Calculated properties

Q: What does r²SCAN+rVV10 give for CaSnBi (Cmcm, orthorhombic)?
A: The smallest tin–tin separation d$_{min}$ is 3.19 Å and the closest Ca–Bi contact distance is 3.22 Å.

Task: estimate the r²SCAN+U+rVV10 result for RbFe$_{2}$Cl$_{8}$ (C2/m, monoclinic).
Answer: closest Fe–Cl contact distance 2.18 Å and closest Rb–Cl contact distance 3.32 Å

Q: What does r²SCAN give for Na$_{3}$AuIn$_{3}$O$_{8}$ (C2/m, monoclinic)?
A: The closest Au–O contact distance is 2.03 Å, the closest In–O contact distance is 2.16 Å and the closest Na–O contact distance is 2.41 Å.

Task: estimate the r²SCAN result for Li$_{3}$Er$_{2}$BiS$_{6}$ (C2/m, monoclinic).
Answer: closest Li–S contact distance 2.68 Å, closest Er–S contact distance 2.71 Å and closest Bi–S contact distance 2.79 Å